We ran transition-state theory on optB88-vdW//r2SCAN+rVV10 (no better than guessing on published processes) on the initial uptake of pentakis(dimethylamido)tantalum after the inhibitor bis(dimethylamino)dimethylsilane (100 Pa; a full layer wherever it stays) on pristine Cu(111) compared to a-SiO2 with a surface OH density of 4.1 per nm² (precursor at 10 Pa) (remark: r2SCAN+rVV10 missed its lab check on sticking probabilities; first steps on ideal surfaces, not a film's selectivity; one patch of a glass that a learned potential made; the slab has a lower form; this approach missed its lab check on selectivity; uptake on Cu(111) may be too high; uptake on SiO2 may be too high) and found that its log10 of the uptake rate ratio of Cu(111) to SiO2 at 150 °C is 13.6, its log10 of the uptake rate ratio of Cu(111) to SiO2 at 250 °C is 12.8 and its log10 of the uptake rate ratio of Cu(111) to SiO2 at 350 °C is 11.9.